Within HSE06 ΔSCF on r2SCAN+rVV10 geometries, a surface Ge atom (bonded to Cl and 2 Ge, and to F of the adsorbate; 2.1 Å below the adsorbate-free surface's top heavy atom) beside reacted XeF2 (split into Xe (with no bond to the surface), F (on Ge and Si) and F (on Si)) on Si0.5Ge0.5(100)-(2×1), with one Cl on each dimer atom (coverage 0.82 per nm²) (remark: its lab check passed, but had no case like this; one random arrangement of the alloy; a 3p hole stands in for the 3d one; other products may be lower) is found to have a core-level Ge 3d5/2 binding energy (from the vacuum level of the adsorbate-free surface, calibrated to one measured line) of 36.93 eV and a core-level Ge 3d5/2 binding-energy shift (relative to the substrate's own line) of 1.82 eV.

Within HSE06 ΔSCF on r2SCAN+rVV10 geometries, a surface Ge atom (bonded to 3 Ge, and to N of the adsorbate; 0.7 Å below the adsorbate-free surface's top heavy atom; one of 2 alike) beside the adsorbed product of the step N2H4 → NHNH2* + H* (N2H4 dissociates at a bond to H) on unpassivated germanium (100) in the p(2×2) tilted-dimer structure (surface coverage 0.78 nm⁻²) (remark: a 3p hole stands in for the 3d one; the product may have lower forms) is found to have a core-level Ge 3d5/2 binding energy (from the vacuum level of the adsorbate-free surface, calibrated to one measured line) of 34.28 eV and a core-level Ge 3d5/2 binding-energy shift (relative to the substrate's own line) of 0.46 eV.